Crystal	Space group	Case	Theory	Remark	Result	observed
aluminum nitride (AlN)	-	film, in (11-20) orientation,, ≈8 Å thick, Al → In substitution at the outermost Al sites	revTPSS	-	conduction band minimum below the vacuum level 3.9 eV	-
Hf3TiC2N2	P4mm, No. 99	S_N defect (next to 2 Hf and 4 Ti), 1-in-8 replacement	r²SCAN	-	density of states N(E) averaged over approximately EF ± 0.4 eV 0.198 states/eV per atom	-
HfTaCN	R3m	neutral H interstitial, 28-atom cell, from the pure elements	GGA-PBE	doubtful: it includes the strain energy of another functional's geometry	E_f 1.9 eV	-
ZrRuP	Pnma	-	GGA-PBEsol	-	density of states N(E) averaged over approximately EF ± 0.4 eV 0.550 states/eV per atom	-
SiGe5N8	Pm, No. 6	-	r²SCAN	-	calculated largest eigenvalue gap in the neighborhood of the Fermi level 2.783 eV; calculated occupied-unoccupied gap 2.783 eV	-
Ti6InSn	P-6m2, No. 187	-	GGA-PBEsol	-	cell volume per atom 17 Å3/atom	-
ZnHgSSe	R3m, No. 160	(11-20) surface, 6.1 Å thin film	PBE0@PBE	-	calculated Eg 2.9 eV	-
BiSbSeTe2	R3m, No. 160	2D sheet, 1-layer-thick film	PBE+D3	doubtful	E_vac − E_VBM 4.3 eV	-
yttrium niobate (YNbO4)	P21, No. 4	Sr_Y defect, 1-in-4 replacement	GGA-PBEsol	-	lattice parameter a 5.188 angstrom; cell parameter along the b axis 5.177 angstrom; cell parameter along the c axis 5.407 angstrom; average distance from the dopant site to its 7 nearest neighbors 2.459 angstrom; ΔV_atom/V_atom 2.119 %	-
Mg2HfTiO6	P4/mmm, No. 123	-	RPBE	-	electron effective mass 0.28 m0	-
hexagonal GeSb2Te4	R-3m	(10-11) surface, 3.7 Å film	GGA-PBE	-	WF 4.9 eV	-
In2AlP2As	P3m1, No. 156	Ge_Al defect, 1-in-4 replacement	HSEsol	doubtful	total spin moment per cell 0.000 Bohr magnetons; maximum local spin moment 0.000 Bohr magnetons	-
GeSi5C5Sn	P3m1, No. 156	H_i^0 defect, 36-atom simulation cell, with respect to the elemental phases	PET-OMAD-S (machine-learned potential)	doubtful: the cells may differ in a second way, such as a distortion that only some of them made, so their differences needn't come from the stated change	E_f -0.1 eV	-
Sn2S3Se	C2/m, No. 12	2D sheet, 2-layer-thick film	PBE+D3(BJ)	-	cleavage energy 0.3 J m⁻²	-
Cr4MoW3N8	P-3m1, No. 164	-	r²SCAN	doubtful: the cell and its end members may not have kept one structure	enthalpy of mixing ΔH_mix from the P-3m1 end members CrMoN2 and CrWN2 -1.862 meV atom⁻¹	-
LiBiSeTe	Pmn21, No. 31	(100) surface, 8.9 Å thin film	LDA	-	conduction band minimum below the vacuum level 4.5 eV	-
LaRuSi3	I4mm	(100) surface, 8.5 Å film	rev-vdW-DF2	doubtful: it includes the strain energy of another functional's geometry	E_surf 1.5 J m⁻²	-
CuAu-ordered Ga2AsSb	P-4m2, No. 115	Sn_Sb defect, 12.5% Sn substitution	GGA-PBEsol	-	lattice parameter a 4.162 angstrom; cell parameter along the c axis 5.901 angstrom; average distance from the dopant site to its 4 nearest neighbors 2.577 angstrom; ΔV_atom/V_atom -0.075 %	-
Heusler TiCo2Sn	Fm-3m, No. 225	-	r²SCAN+rVV10	-	net magnetization 0.5 μ_B/atom	saturation moment per atom 0.472 μB (Heusler, L2_1)
GaAl4As5	R3m	-	GGA-PBE	-	lattice parameter a 4.057 angstrom; cell parameter along the c axis 49.65 angstrom; density ρ 3.888 g/cm^3; mean distance to the closest neighbouring atom 2.482 angstrom; minimum interatomic distance 2.480 angstrom	-
Y2ScInN4	Cm, No. 8	-	PET-MAD-S 1.6 (machine-learned potential)	-	formation enthalpy -1.5 eV atom⁻¹	-
silver(II) oxide (AgO)	-	film, in (101) orientation,, ≈8-Å-thick layer	GGA-PBEsol	-	density of states N(E) averaged over approximately EF ± 0.2 eV 0.579 states/eV per atom	-
TiNbSi4	F222	-	GGA-PBE	-	density of states N(E) averaged over approximately EF ± 0.2 eV 0.261 states/eV per atom	-
ZrSeTe	P-3m1, No. 164	2D sheet, 1-layer-thick film	LDA	-	WF 5.1 eV	-